Calculated properties

β-NaN3 (at 10 GPa) was studied in PET-OMAD-S (machine-learned potential), where its volume equals 11.3 Å^3/atom.
NaLi2Sb (Fm-3m) (at 7.5 GPa) was studied in PBEsol, where its cell parameter a equals 6.401 Å, its mass density equals 4.018 g cm⁻³, its ⟨dNN⟩ equals 2.772 Å, its smallest first-neighbour distance of antimony equals 2.772 Å, its longest Sb–neighbour distance in the first coordination sphere equals 2.772 Å and its relative volume change equals -15.76 %.
Within BLYP, WNb2 (P-3m1) is found to have a calculated VBM–CBM gap of 0.00 eV.
Within PBEsol, MgGeO2 (R-3m) is found to have an elastic stiffness constant C13 of 96.36 GPa, an elastic stiffness constant C33 of 277.9 GPa, an elastic stiffness constant C44 of 54.10 GPa, a Poisson's ratio (Voigt–Reuss–Hill average) of 0.300, a vL (polycrystal) of 6.819 km/s and a speed of sound (shear waves, polycrystal) of 3.645 km/s.